Calculated properties

Formula & Case & Theory & Longest intra-adsorbate Ni-P bond length [Å] & Length of the F–P bond in the adsorbed state [Å] \\
\hline
Ni(PF3)4 on Al/Ni-terminated NiAl(110) with 2.4 preadsorbed CH3 per nm² & in-plane cell area 1.64 nm² & rev-vdW-DF2 & 2.10 & 1.58 \\